Task: estimate the HSE06 ΔSCF on r²SCAN geometries result for F on O's site in α-quartz GeO2 in P3121 (charge -1, atom: F with 1 Ge at 1.88 Å, part of the defect) (remark: such values missed their lab check, which had only other elements).
Answer: core-level F 1s binding-energy shift (relative to F on O's site at charge +1) -5.17 eV